Calculated properties

rhombohedral Ti2Ru4PtAl3 [R3m]
functional: PET-OMat-S (machine-learned potential)
formation energy: -0.85 eV per atom

cubic PtIn4 [Im-3m]
functional: RPBE
formation energy: -0.10 eV per atom